First-principles data

rhombohedral BiLaMg<sub>2</sub>O<sub>6</sub> (R3, no. 146) (R3 chemical order, 50% hetero-pairs) was studied in r²SCAN, where its total energy minus that of the R3 configuration in which 100% of pairs are unlike equals 72.86 meV atom⁻¹. Within B3PW91, rhombohedral NbLu<sub>2</sub>NaO<sub>6</sub> (R3, no. 146) (R3 chemical order, 12% hetero-pairs) (remark: doubtful: it includes the strain energy of another functional's geometry) is found to have a total energy minus that of the R3 configuration in which 100% of pairs are unlike of 136.4 meV atom⁻¹. Mg2YAsO6 (R3) (R3 order with 46% unlike pairs) was studied in RPA@r2SCAN, where its total energy minus that of the R3 configuration in which 100% of pairs are unlike equals -20.83 meV atom⁻¹. rhombohedral Bi<sub>2</sub>ScKO<sub>6</sub> (R3, no. 146) (R3 chemical order, 38% hetero-pairs) was studied in PBEsol, where its total energy minus that of the R3 configuration in which 100% of pairs are unlike equals -5.467 meV atom⁻¹. Within HSE06, rhombohedral ZrPbAl<sub>2</sub>O<sub>6</sub> (R3, no. 146) (R3 chemical order, 50% hetero-pairs) (remark: doubtful: it includes the strain energy of another functional's geometry) is found to have a total energy minus that of the R3 configuration in which 100% of pairs are unlike of 58.66 meV atom⁻¹. Within HSE06, NaLiTa2O6 (R3) (R3 order with 50% unlike pairs) is found to have a total energy minus that of the R3 configuration in which 100% of pairs are unlike of 141.7 meV atom⁻¹. rhombohedral In<sub>2</sub>YKCl<sub>6</sub> (R3, no. 146) (R3 chemical order, 70% hetero-pairs) was studied in HSE06 (remark: doubtful: it relaxed to a cell whose proportions differ from the given one's by over 8%), where its total energy minus that of the R3 configuration in which 100% of pairs are unlike equals 2.772 meV atom⁻¹. Within PET-MAD-S 1.6 (machine-learned potential), rhombohedral ordered NaMg<sub>0.5</sub>Hg<sub>0.5</sub>F<sub>3</sub> (R3, no. 146) (R3 chemical order, 50% hetero-pairs) is found to have a total energy minus that of the R3 configuration in which 100% of pairs are unlike of -8.440 meV atom⁻¹.